Simulation summary

monoclinic HfO2 in P21/c, Zr on Hf's site next to interstitial Cu, charge +2, spin 1/2, about C1 symmetry, nucleus: Zr with 7 O at 2.04 to 2.26 Å, part of the defect, 3.8 Å from the atom with the most spin
functional: HSE06
remark: hardly checked against measurements for such a metal; the isotropic part is numerically unsure by about 3 MHz; the isotropic part lacks core polarization
smallest-magnitude principal value of the ⁹¹Zr hyperfine tensor: -0.62 MHz
⁹¹Zr hyperfine interaction tensor eigenvalue of second-largest magnitude: -0.67 MHz
A(⁹¹Zr) principal value (largest in magnitude): -2.85 MHz

gaseous B(NH3), name: ammineboron
functional: G0W0@ωB97X-D3(BJ)//ωB97X-D3(BJ)
remark: not checked against measurements
binding energy of the occupied level numbered 1 from the HOMO, degenerate sets counted once: 6.0 eV
binding energy of the occupied level numbered 2 from the HOMO, degenerate sets counted once: 8.1 eV
binding energy of the occupied level numbered 3 from the HOMO, degenerate sets counted once: 9.2 eV
binding energy of the occupied level numbered 4 from the HOMO, degenerate sets counted once: 16.5 eV
binding energy of the occupied level numbered 5 from the HOMO, degenerate sets counted once: 19.1 eV
binding energy of the occupied level numbered 6 from the HOMO, degenerate sets counted once: 30.4 eV

V on Si's site near the interface of nitrided SiO2 on the polar faces of 4H-SiC, 3.1 Å into the 4H-SiC from interface 1, the Si face, (0001), of 4H-SiC against nitrided SiO2
functional: HSE06
remark: one site in one model; shallow levels aren't counted
stable charge state in the p-type limit (EF at the top of the 4H-SiC valence band): 1 e
most stable charge state when EF lies at the CBM of 4H-SiC: -1 e

bare Cu(100) substrate, ordered monolayer of the alcohol C4H10O (R-OH → RO* + ½ H2, R = butyl), 3.94 molecules per nm², 1 per cell
functional: rev-vdW-DF2
remark: not checked against measurements
per-molecule reaction energy ΔEr (from the uncoated surface and gaseous reactant, ΔEr < 0 favorable): -0.66 eV
SAM formation energy per area vs the unfunctionalized surface and gas-phase precursor (favorable when negative): -2.6 eV/nm²
work function Φ of the uncoated substrate: 4.81 eV

aqueous cleavage of the Si-N bond of Si(OPO(OH)2)(OH)2-NHSiH3 (a cluster model of nitride in phosphoric acid) by two HF, 3 further explicit waters, etchant at 1 mol/L, its parts already together, an alternative to the lowest path found, associative path
functional: ωB97M-V/SMD//B3LYP-D4
remark: this method missed its lab check; ωB97M-V's Si-N barriers are far below those from measured etch rates
maximum Gibbs energy rise from the reactants or any minimum to a later transition state at 25 °C: 30.8 kJ/mol

N2H4* dissociation to NH2NH* + H* on CH2CHCHCH2/Mo(110) with 1.8 CH2CHCHCH2 species/nm², 1.12 nm² cell
functional: r2SCAN+rVV10//rev-vdW-DF2
remark: the same calculation in rev-vdW-DF2 missed its lab check on clean surfaces' barriers; the layer has a lower arrangement that the search missed
reaction barrier measured from the adsorbed reactant: 0.50 eV
reverse reaction barrier with respect to separately adsorbed products: 2.06 eV
change in apparent activation energy relative to the clean surface, both measured from the gas phase: 0.28 eV

amorphous oxide of In and Ga in the atomic ratio 1:5, In atom (bonded to 6 O at 2.13 to 2.32 Å), defect-free, quenched sample 8
functional: LAK on r2SCAN geometries
remark: such values missed their lab check, which had only other elements; a learned potential made the glass
¹¹⁵In C_Q: -137 MHz

gaseous GeCl3(dmp), name: trichloro(3-dimethylaminopropyl)germane
functional: binary-encounter-Bethe (BEB) theory on G0W0 levels//ωB97X-D3(BJ)
remark: not checked against measurements
electron energy at which the ionization cross section peaks: 70 eV

ZrSi2 (zirconium disilicide) in Cmcm, random substitution of silicon by carbon, 5.9 per 100 lattice sites, or 9% of the Si sites, atoms at rest, averaged over directions
functional: r2SCAN + Kubo-Greenwood on PBEsol geometries
remark: over 15% unsure, as the sampled cells differ
residual electrical resistivity: 100 micro-ohm cm
residual electrical resistivity normalized by defect concentration: 17 μΩ cm per % of sites

wurtzite GaN in P63mc, In on Ga's site next to Mn on Ga's site, charge +1, spin 3/2, about C1 symmetry, nucleus: Ga with 4 N at 1.92 to 1.95 Å, 3.26 Å from the atom with the most spin
functional: DD-PBE0 on HSE06 geometries
⁶⁹Ga quadrupole coupling constant: 11.2 MHz
site spin magnetisation (Voronoi-cell integration): 0.013 electrons

SiH3SiHSiH3 on the Si-terminated (10-12) surface of TaSi2 precovered with 7.9 Br/nm², 1.53 nm² cell
functional: rev-vdW-DF2
remark: this method missed its lab check on clean surfaces; the surface itself rearranges; an adsorbed state may be short-lived; the layer has a lower arrangement that the search missed; may include a further rebuilding of the surface
formation energy ΔEf with respect to gaseous SiH4 and H2: 0.54 eV

substitutional N on the Si site near the Si(001) surface covered with SiO2, 1.4 Å into the Si from interface 2, at a site bonded to 4 Si
functional: HSE06
remark: one site in one model
M_tot (spin) for charge state 0: 1 μ_B
shortest bond length of the N atom, to Si, charge state 0: 1.806 Å
IAO atomic charge of N for the defect in charge state 0: -1.03 e
Hirshfeld spin on the main spin-bearing atom, Si, q = 0: 0.51 μ_B

h-La2O3(0001), bare, etch step *OH + *OH → *O + H2O(g) (H2O forming from OH and a neighbouring OH; once the site has reacted with 2 HBr), 1.20 nm² cell
functional: transition-state theory on r2SCAN+rVV10
remark: not checked against measurements; the initial surface may have a lower form; the products lie above the transition state
log10(k/s⁻¹) for barrier crossing at 25 °C: -5.7
log10(k/s⁻¹) for barrier crossing at 250 °C: 2.1
log10(k/s⁻¹) for barrier crossing at 600 °C: 6.2

ZrC (zirconium monocarbide) in Fm-3m, Sc dopant on a Zr site
functional: r2SCAN
net Bader charge of scandium: 1.73 e
μ(Sc): 0 μ_B
relaxation volume: -0.8 Å^3
nearest Sc–C separation: 2.37 Å

H interstitial near the Al2SiO5/GaN(0001) interface, 3.3 Å into the amorphous Al2SiO5 from interface 2, the N face, (000-1), of GaN against Al2SiO5, bonded to 1 O at charge +1, bonded to 2 Al at charge -1, Fermi level at the VBM of GaN, against H2 molecules
functional: r2SCAN
remark: one site in one model; includes a wider rearrangement of the stack; not converged with the cell's size; not checked against measurements
ΔEf, charge state -1: 2.69 eV

germanium (100) surface in the 2×1 reconstruction with one hydrogen atom at each end of every dimer, etch step (*Ge)2GeI2 + HI(g) → (*Ge)GeI3 + *GeH (HI breaking the Ge-Ge back bond; once the site has reacted with 1 HI), 1.28 nm² cell
functional: r2SCAN+rVV10
outward dipole moment of the cell at the TS relative to the unreacted surface: -0.32 e Å
transition-state Hirshfeld charge of the reacting iodine atom: -0.25 e
transition-state Hirshfeld charge of the reacting hydrogen atom: -0.06 e
Δμz per cell (surface with adsorbed products − initial surface, z pointing out of the surface): -0.16 e Å

wurtzite aluminium nitride in P63mc, Pd dopant on an Al site, charge -3, no free-carrier scattering, averaged over directions
functional: r2SCAN + T-matrix and Boltzmann transport
remark: this method missed its lab check on dopants that give free carriers; the defect's scattering is probably a little low
κL at room temperature with 1 × 10¹⁷ defects/cm³: 342 W m⁻¹ K⁻¹
κph (T = 300 K, n_def = 1 × 10¹⁸ cm⁻³): 325 W m⁻¹ K⁻¹
kL (300 K, defect conc. 1e19 cm⁻³): 241 W m⁻¹ K⁻¹
phonon thermal conductivity at room temperature and a defect density of 1 × 10²⁰ cm⁻³: 91.9 W m⁻¹ K⁻¹
300 K lattice thermal conductivity at a defect density of 1E21 cm-3: 24.2 W m⁻¹ K⁻¹

sodium-doped tetragonal HfO2 (space group P42/nmc) with Na on 6.25% of its cation sites and compensating vacancies on 4.69% of its O sites, stress-free, one quasi-random Hf30Na2O61 cell
functional: HSE06 on r2SCAN+rVV10 geometries
remark: not checked against measurements; the tetragonal cell is distorted, and is tetragonal only on average
shift of the highest occupied level from its position in the polar Pca2_1 phase, using anion alignment: -0.08 eV
CBO with respect to the polar Pca21 phase, aligned at the anions: 0.38 eV

hydroxylated alpha-phase Al2O3 (0001) with 15.3 × 10¹⁴ bridging OH groups per cm², C atom (in a molecule with no bond to the surface; bonded to 3 H and N; one of 4 alike) of intact adsorbed W(NtBu)2(NMe2)2, coverage 0.73 per nm²
functional: HSE06 ΔSCF on r2SCAN+rVV10 geometries
remark: not checked against measurements
ΔBE C 1s (ref. C bonded to 3 H and N in gaseous W(NtBu)2(NMe2)2): -0.89 eV

amorphous oxide of In and Ga in the atomic ratio 1:2, In atom (bonded to 4 O and 1 H; to 5 O without the defect; 2.12 Å from the defect) at an O vacancy with two H 3.5 and 4.1 Å away (charge 0; as two H on metals; the missing O was bonded to 1 In and 2 Ga; the metals nearest to the vacant site are Ga at 2.0 Å, In at 2.0 Å, Ga at 2.3 Å, In at 3.0 Å and In at 3.5 Å)
functional: LAK on r2SCAN geometries
remark: such values missed their lab check, which had only other elements; a learned potential made the glass; the sign means little, as η is near 1
¹¹⁵In C_Q: -229 MHz

Ti (titanium) in P63/mmc, S hopping between interstitial positions, at the highest saddle for diffusion within the (001) plane, S next to 6 Ti, host Ti displaced off the lattice sites
functional: r2SCAN
remark: rough, from a coarse k-mesh
relaxation volume: 17.5 Å^3

bilayer of H-MoSeTe (Se-Mo-Te from the bottom) in AbA BcB stacking, sites lettered from the bottom, anions in capitals
functional: rev-vdW-DF2
remark: not checked against measurements; sensitive to the choice of valence shells
perpendicular distance between facing atomic planes of neighbouring layers: 3.254 Å

shorted thin-film capacitor of wurtzite-structured Al0.67Sc0.33N(0001) with Ti-terminated TiN(111) as top and bottom electrodes, 8 cation planes thick, ordered alloy with zigzag chains of the rarer cation, rock-salt TiN strained to fit the film, abrupt single-domain model, polarized from bottom to top, with one added N atom in the layer of cation plane 4 from the bottom, one per 55 Å², neutral cell, planes counted from the interface that the polarization points away from
functional: r2SCAN+rVV10
remark: not checked against measurements; the electrode is strained by up to 5.6%
DOS at the Fermi level in cation layer 7: 0.0079 per eV per cation
DOS at the Fermi level in cation layer 8: 0.031 per eV per cation

amorphous Al2SiO5, reaction Al-O + HCl → Al-Cl + H-O of one molecule with one Al-O bond, at one 1.81 Å bond picked as typical, with the attacked Al bonded to 4 O, and the leaving O to 1 Si and 2 Al at angles of 112° and 122° to the bond, before the molecule comes
functional: r2SCAN+rVV10
remark: a learned potential made the glass
Bader effective charge of the Al being attacked: 2.50 e
QTAIM charge of the leaving O atom: -1.68 e